DFT results

At the r²SCAN+rVV10 level, the reaction N-GaMe2* + H → N-GaMe* + CH4 (ligand's removal by a hydrogen atom; following N-H* + GaMe3 → N-GaMe2* + CH4; the grafted Ga is bonded to one N and one NH2 of the surface) on GaN(10-10) with NH2 on every surface Ga and H on every surface N, one per atom (0.99 nm² surface cell) (remark: the saddle covers only part of the step; the saddle may be that of another motion) shows a Bader charge of the reacting Ga atom at the transition state of 1.33 e, a Bader charge of the reacting C atom at the transition state of -0.38 e and a Bader charge of the reacting H atom at the transition state of -0.29 e.